Computed values

According to DFT (PBEsol), Zn2Hg2Cd2Se3S3 (Pm) (1:1 superlattice) has a mean distance from Se to its 4 nearest neighbours of 2.570 Å and a mean distance from S to its 4 nearest neighbours of 2.485 Å. According to DFT (PBEsol), FeSeS (P21212) (2:2 superlattice) has a mean distance from Se to its 4 nearest neighbours of 2.350 Å.